Computed values

formula, space group, theory, result
SrV2O5, Pmmn, r2SCAN+U, calculated density 4.19 g/cm^3; signed distance to the hull of all other phases (positive above) -1 meV/atom
MoSi2-type Zr2Cu(110), -, r²SCAN, OH adsorption energy using the regularized-restored SCAN (r²SCAN) functional -2.54 eV
Y2MgTe4, Fd-3m, r²SCAN, enthalpy of formation -1.5 eV/atom
Pt3Cd, Pm-3m, r²SCAN, modulus of elasticity in shear 55 GPa; elastic modulus (E) 153 GPa
MgSbF5(11-1), C2/c, r2SCAN+rVV10, specific surface energy 0.5 J/m2
VCoSb(100), F-43m, r²SCAN, specific surface energy 1.4 J/m2
TaNbO4, I41/a, HSE, enthalpy of formation -2.7 eV/atom
Sm2PdGa3, Cm, r²SCAN, modulus of elasticity in shear 46 GPa; elastic modulus (E) 116 GPa